At the hybrid DFT (HSE06) level, O5Sb2 (P21) shows a calculated minimum direct energy gap of 2.94 eV, a calculated band gap including spin-orbit coupling of 2.94 eV, a density of 6.13 g cm⁻³ and a formation energy ΔEcp relative to the most competing phases of -97 meV per atom. In experiments on O5Sb2 (C2/c), the density is 6.7 g/cm³. In experiments on O5Sb2 (phase not stated), the band gap is 3.0 eV (anodic passive film on the metal).